Simulation summary

Th at the Σ5 (001) twist grain boundary in fcc Ir, substituting on the most compressed Ir site, one solute atom per 0.74 nm² / DFT (r2SCAN) (remark: this method missed its lab check) / segregation energy from substitutional solution in bulk iridium (negative when the solute is bound): 0.02 eV
O at the Ir(111)/TiN(111) coincidence interface with N-terminated TiN, substituting for Ir 1.2 Å from the interface plane, one solute atom per 1.02 nm², matched at 16:13 surface cells, rotated by 13.9°, TiN strained by 0.8% and 0.8% / DFT (r2SCAN) (remark: not checked against measurements; an idealized interface, with no sites tried inside the TiN; the solute relaxes over 1 Å off that site) / segregation energy from substitutional solution in bulk iridium (negative when the solute is bound): -1.69 eV